Computed values

Compound & System & Method & Remark & Result \\
\hline
isolated Kr⁰–Xe⁰ atom pair & zero of energy at infinitely separated atoms, lowest electronic state obtained & scalar-relativistic MP2 & the same calculation in r2SCAN missed its lab check on noble gases' repulsion below 80 eV & interaction energy ΔE$_{int}$ at 0.35 Å 7734.5 eV; interaction energy ΔE$_{int}$ at 0.4 Å 5338.8 eV; interaction energy ΔE$_{int}$ at 0.7 Å 986.9 eV; interaction energy ΔE$_{int}$ at 0.8 Å 604.0 eV; interaction energy ΔE$_{int}$ at 0.9 Å 386.3 eV; interaction energy ΔE$_{int}$ at 1 Å 259.3 eV \\
isolated Li⁰–K⁰ atom pair & zero of energy at infinitely separated atoms, lowest electronic state obtained & scalar-relativistic Hartree-Fock & not checked against measurements & interaction energy ΔE$_{int}$ at 0.05 Å 11636.5 eV; interaction energy ΔE$_{int}$ at 0.07 Å 7424.8 eV; interaction energy ΔE$_{int}$ at 0.1 Å 4424.6 eV; interaction energy ΔE$_{int}$ at 0.125 Å 3128.7 eV; interaction energy ΔE$_{int}$ at 0.15 Å 2331.4 eV; interaction energy ΔE$_{int}$ at 0.2 Å 1437.0 eV \\
isolated Br⁰–Rb⁰ atom pair & zero of energy at infinitely separated atoms, lowest electronic state obtained & scalar-relativistic Hartree-Fock & not checked against measurements & interaction energy ΔE$_{int}$ at 2.2 Å 0.737 eV; interaction energy ΔE$_{int}$ at 2.4 Å -1.358 eV \\
isolated Cd⁰–Re⁰ atom pair & zero of energy at infinitely separated atoms, lowest electronic state obtained & scalar-relativistic r2SCAN & not checked against measurements; lacks spin-orbit coupling, which matters here & interaction energy ΔE$_{int}$ at 1.8 Å 10.08 eV; interaction energy ΔE$_{int}$ at 2 Å 4.345 eV; interaction energy ΔE$_{int}$ at 2.2 Å 1.637 eV; interaction energy ΔE$_{int}$ at 2.4 Å 0.521 eV; interaction energy ΔE$_{int}$ at 2.6 Å 0.056 eV; interaction energy ΔE$_{int}$ at 2.8 Å -0.148 eV \\